Simulation summary

We ran HSE06 on GaLuRb2Br3Cl3 (P1) (remark: doubtful: the cell and its end members may not have kept one structure) and found that its mixing energy relative to Rb2LuGaBr6 and Rb2LuGaCl6 in the R-3 structure is -3.115 meV atom⁻¹.